Simulation summary

With r2SCAN+U, we obtain for FeRuO4 in P21/c a maximum spin moment within an atomic sphere of 3.92 μ_B, an average spin splitting in the highest 1 eV of occupied states of 0.075 eV, a mean spin splitting ⟨ΔE_s⟩ of the empty bands (lowest 1 eV) of 0.082 eV and an energy difference E_non-AM − E_AM between the most stable non-altermagnetic and altermagnetic orders of 6.6 meV per magnetic atom.

With r2SCAN, we obtain for Y2Ag2Si3 in Cmcm an unscreened Drude plasma energy of 2.84 eV, a minimum unscreened ħω_p over polarizations of 2.05 eV, a lowest plasmon energy of 14.73 eV, a solar absorptance at zero transmittance of 49 %, a visible transmittance T_vis at a film thickness of 10 nm of 22 % and an energy width ΔE of the hyperbolic window of 0.00 eV.

Calculations on monoclinic CaLa3Co2O8 in Cm, no. 8 with HSE06 yield a theoretical band gap of 1.52 eV.

Calculations on CsNaNbBr6 in P-31c with r2SCAN+rVV10 yield an E_hull of 89 meV per atom, an energy of cohesion of 3.35 eV atom⁻¹ and a D_calc of 3.47 g/cm3.

With r2SCAN+rVV10, we obtain for LiAgTeCl6 in P-31c an electron effective mass m* of 1.20 m0.

Calculations on Er2Zn17 in R-3m with r2SCAN yield an ε_2^inter(3 eV) of 23 and an ε_2^inter(5 eV) of 5.4.

With HSE06, we obtain for cubic HfRuTe in F-43m, no. 216 a theoretical band gap of 0.75 eV.

With r2SCAN+U shifted to the HSE06 gap, we obtain for monoclinic Sr2Ti2O5 in Cc, no. 9 a n (λ = 589 nm, E nearly ⊥ bc) of 2.35, a n_b(589 nm) of 2.46 and a refractive index at 6° from [001] at a wavelength of 589 nm of 2.52.

Calculations on orthorhombic Sm3Ru in Pnma, no. 62 with r2SCAN yield a reflectance at 450 nm of 58 %, a reflectance at 550 nm of 56 %, a reflectance at 633 nm of 54 % and a reflectance at 650 nm of 54 %.

Calculations on rhombohedral YSc2MgCu4 in R-3m, no. 166 with r2SCAN yield a mean Bader basin volume V_Bader of Y of 15.9 Å³, a mean Bader basin volume V_Bader of Sc of 12.0 Å³, a mean Bader basin volume V_Bader of Mg of 6.0 Å³ and a mean Bader basin volume V_Bader of Cu of 23.8 Å³.

With r2SCAN, we obtain for C11H10MoNO4Pt in P-1 a non-SOC r2SCAN band gap of 1.86 eV.

Calculations on rhombohedral Ba3Rh(BO3)3 in R-3, no. 148 with r2SCAN yield a formation energy per atom of -2.66 eV atom⁻¹.

Calculations on rhombohedral RbNa2AlH6 in R3, no. 146 with r2SCAN yield an atomic volume of 14.1 A^3/atom.

Calculations on LiPmGeO4 in Pbcn with r2SCAN yield a d_NN(Ge–O) of 1.75 angstrom, a d_NN(Li–O) of 1.98 angstrom and a d_NN(Pm–O) of 2.35 angstrom.

With r2SCAN, we obtain for Na4CuAgAs2 in C2/m a linear pressure coefficient of E_g of -13.8 meV/GPa, a theoretical ∂E_g/∂(ln V) of 0.45 eV, a theoretical V(∂E_g^dir/∂V) of -0.05 eV and a bulk modulus of 32.9 GPa.

With r2SCAN, we obtain for orthorhombic CsTiON in Pca21, no. 29 an electron effective mass m* of 1.40 m0.